rev-vdW-DF2 predicts that the reaction cyclo[C(C(C)(CH3))CHCHC(CH3)CHCH]* → cyclo[C(C(C)(CH3))CHCHC(CH2)CHCH]* + H* on Ru(0001) (remark: this method missed its lab check) has an ETS − EIS, with the adsorbed reactant as initial state of 0.54 eV.
r2SCAN+rVV10 gives an inhibitor layer of pivalic acid (bound by tBuCOOH → C5H9O2* + ½ H2) on clean Cu(111) surface (1.48 nm² cell) (remark: this method missed its lab check on layers' densities and losses) a coverage at saturation, defined by site exhaustion or by further molecules gaining over 0.6 eV less than the first of 3.4 molecules per nm².
ωB97M-V//ωB97X-D3(BJ) predicts that the gas-phase dissociation Ni(PH3) → Ni + PH3 (remark: not checked against measurements; unsure, as CCSD(T) disagrees; the double hybrid and the other functionals disagree) has a bond cleavage energy at 0 K of 0.75 eV.
PBE0-D3(BJ)//ωB97X-D3(BJ) gives the gas-phase ion-pair formation e⁻ + (CF3)2CO → CF3C(O)CF2⁺ + F⁻ + e⁻ (parent molecule: hexafluoroacetone) (remark: not checked against measurements) a 0 K thermochemical limit for the reaction of 10.96 eV.
LAK on r2SCAN geometries predicts that an O atom (bonded to 2 In and 2 Zn; 2.63 Å from the defect) at an O vacancy holding one H (charge -1; as H on metal; the missing O was bonded to 3 In and 1 Zn; nearest metals Zn at 1.6 Å, In at 1.9 Å, In at 2.4 Å, In at 2.4 Å and Ga at 3.5 Å) in am-InGaZnO₄ (remark: such values missed their lab check; a learned potential made the glass; metals trap two of the electrons, and in HSE06 such forms are almost never as stable as charge +1) has a ¹⁷O quadrupolar coupling constant C_Q of -2.59 MHz.
ωB97M-V//ωB97X-D3(BJ) predicts that gaseous SiCpF2 (name: (cyclopentadienyl)difluorosilicon) has a Si 3p weight in the hole orbital created by vertical ionization of 40 %, a Si 3s weight in the hole orbital created by vertical ionization of 24 %, a C 2p weight in the hole orbital created by vertical ionization of 15 %, a F 2p weight in the hole orbital created by vertical ionization of 12 %, a hole-orbital weight outside the occupied free-atom shells (vertical ionization) of 6 % and a root-mean-square radius of the orbital emptied on vertical ionisation of 1.7 Å.
r²SCAN predicts that interstitial F in amorphous In-Ga-Zn oxide (In:Ga:Zn = 2:1:1) (at a site where it rests at charge -1 as a fluoride ion, with F bonded to Ga at 2.10 Å, In at 2.22 Å, Zn at 2.26 Å, Fermi level at the conduction band minimum, against ½F2) (remark: a learned potential made the glass; not checked against measurements; one site in one model) has a ΔEf (charge -1) of -3.24 eV.
GGA-PBEsol predicts that tetragonal (P42/nmc) Hf0.5Zr0.5O2 with Ga on 6.25% of the cation sites and compensating vacancies on 1.56% of the O sites (stress-free, one quasi-random Hf15Zr15Ga2O63 cell) (remark: not checked against measurements) has a minimum pseudocubic lattice parameter of 5.048 Å, an intermediate edge length of the pseudocubic cell of 5.049 Å and a long-axis lattice parameter of the pseudocubic cell of 5.162 Å.
HISS predicts that N on O's site in amorphous Ga2O3 (at an O site originally bonded to Ga at 1.84 Å, Ga at 1.84 Å, Ga at 1.91 Å) (remark: a learned potential made the glass; not checked against measurements, and a related check on crystals missed; a single hole may be bound too weakly; one site in one model; may include the glass's own relaxation) has a trap depth Ec − Et (+/0) of 3.07 eV, a trap depth Ec − Et (0/-) of 1.96 eV, a trap level Et − Ev (+/0) of 1.61 eV and a trap level Et − Ev (0/-) of 2.72 eV.
GGA-PBEsol predicts that trigonal Pt₂Al₃ [#164] (remark: not checked against measurements) has an energy of formation of a Schottky defect per formula unit in the dilute limit of 8.52 eV, an exchange antisite (AB + BA) formation energy, defects far apart of 4.24 eV, a Pt Frenkel defect formation energy per pair, non-interacting limit of 2.73 eV and an Al Frenkel defect formation energy per pair, non-interacting limit of 3.04 eV.
TASK predicts that V_O near the HfO₂/Si(001) interface (1.0 Å into the amorphous HfO2 from interface 2, the lower (001) face of Si against HfO2, at a site bonded to 1 Hf + 1 Si) (remark: one site in one model; one charge is only metastable; a lower structure may be missing; the same calculation in HSE06 missed its lab check) has an E(+2/+1) − EV, with EV of Si of -0.36 eV.
RPBE//rev-vdW-DF2 gives the reaction Mo((CH3)3CN)2Cl* → Mo((CH3)3CN)2* + Cl* on Mo(110) (remark: this method puts whole depositions too far uphill; a ligand is bound by another atom than usual) a ΔE of reaction with adsorbates at infinite separation of -0.79 eV.